Simulation summary

Crystal  Space group  Case  Functional  Remark  Substitutional energy [eV]
AlGa3As3Sb  Amm2, #38  Pb dopant on an Al site (Pb_Al), 1 of 4 replaced  r2SCAN  doubtful  1.69
InAlGa10P10As2  P1, #1  Ge dopant on a P site (Ge_P) (site 9 of 10), 1 of 10 replaced  PBEsol  -  1.12
SnTiTe4  P3m1, #156  Al dopant on a Sn site (Al_Sn), 1 of 4 replaced  PBE+D3(BJ)  -  -0.72
Cr2CdS4  I4_1/amd, #141  Bi dopant on a Cd site (Bi_Cd), 1 of 4 replaced  PET-OMat-S (machine-learned potential)  -  1.69
MoRu2Al  Fm-3m  Re substituting for Mo, 1 in 8  PBEsol  -  0.85
InScYN3  Imm2, #44  Ti dopant on an In site (Ti_In), 1 of 9 replaced  PBEsol  doubtful: it includes the strain energy of another functional's geometry  -3.36
SiC  R-3m, #166  P dopant on a Si site (P_Si), 1 of 14 replaced  PBE  -  0.84
Cs2NaInF6  Fm-3m  K substituting for Na, 1 in 4  SevenNet-0 (machine-learned potential)  -  0.04
ordered MoS0.5Se1.5  P3m1, #156  Sc dopant on a Mo site (Sc_Mo) (next to 6 Se), 1 of 8 replaced  PBE+D3(BJ)  -  0.34
Nb2TaN3  R32, #155  C dopant on a N site (C_N), -1% biaxial strain in the (0001) plane, 1/12 doping  PBE  doubtful: it includes the strain energy of another functional's geometry  1.58
GeSnSTe  R3m, #160  N dopant on a S site (N_S), 1 of 7 replaced  PBE  doubtful  2.35
TlCu2Te2  I4/mmm, #139  Mn dopant on a Cu site (Mn_Cu), 1 of 10 replaced  MACE-MPA-0 (machine-learned potential)  -  -0.35
hexagonal WN  P-6m2, #187  Mo dopant on a W site (Mo_W), 1 of 18 replaced  PBE  doubtful: it includes the strain energy of another functional's geometry  -0.66
Al3Ga2InP6  Cm, #8  Zn dopant on a Ga site (Zn_Ga), 1 of 6 replaced  PET-OMat-S (machine-learned potential)  -  0.63
ScInGa2O6  P-3m1  Ge substituting for Ga, 1 in 6  PBEsol  -  1.72
Al2NP  P3m1, #156  Si dopant on a P site (Si_P), 1 of 9 replaced  LDA  doubtful: it includes the strain energy of another functional's geometry  2.29
ZnSiN2  R3m  Bi substituting for Zn, 1 in 7  rVV10  doubtful: it includes the strain energy of another functional's geometry  4.17
Si9C  R3m, #160  N dopant on a C site (N_C), 1 of 4 replaced  PBE  doubtful: it includes the strain energy of another functional's geometry  -1.68
HfZrTi2Se8  Pmm2  Nb substituting for Ti (site 1 of 2), 1 in 4  revPBE  doubtful: it includes the strain energy of another functional's geometry  1.39
WMoS2Se2  P3m1  P substituting for Se (site 1 of 4), 1 in 12  PBE+D3(BJ)  -  1.19
GaInSSe  R3m, #160  I dopant on a S site (I_S) (next to 3 In), 1 of 8 replaced  rev-vdW-DF2  doubtful  1.26
LiMnPO4  I-4  Cu substituting for Mn, 1 in 5  PBEsol  -  2.08
MoTaS2Te2  P-6m2, #187  Br dopant on a Te site (Br_Te), 1 of 8 replaced  PBE  doubtful: it includes the strain energy of another functional's geometry  -1.44
delta-Pd2Al3  P-3m1  Ga substituting for Al (6-fold site), 1 in 18  PBE  -  0.46
2H-SnS2  P-3m1  Sb substituting for Sn, under -1.2% of biaxial strain in the (0001) plane, 1 in 9  LDA  -  1.06
Na2Re2AsP  P4mm  Se substituting for P, under +3% of biaxial strain in the (001) plane, 1 in 4  PET-OMat-S (machine-learned potential)  -  0.74
ordered Sn0.25Si0.75  P-4m2, #115  Bi dopant on a Sn site (Bi_Sn), 1 of 8 replaced  revPBE  -  1.11
Cd2HgS3  P3m1  In substituting for Hg (site 2 of 2), 1 in 6  PBEsol  -  -0.40
ordered Si0.5Ge0.5  Imm2, #44  S dopant on a Ge site (S_Ge), 1 of 16 replaced  PBE  doubtful: it includes the strain energy of another functional's geometry  0.73
YSc3AlN5  Cm  Mg substituting for Sc (site 3 of 3), 1 in 9  MACE-MPA-0 (machine-learned potential)  -  2.45
Sn2PbAu2Mg  R3m, #160  In dopant on a Pb site (In_Pb), 1 of 4 replaced  PBE  doubtful: it includes the strain energy of another functional's geometry  -0.19
villiaumite (NaF)  -  Ag dopant on a Na site (Ag_Na), 1 of 16 replaced  LAK  doubtful: it includes the strain energy of another functional's geometry  3.46